Calculated properties

When Ge3SbTe2 (P-3m1) is calculated with r2SCAN+rVV10, from the Fermi surface, the mean plasma frequency is 6.50 eV.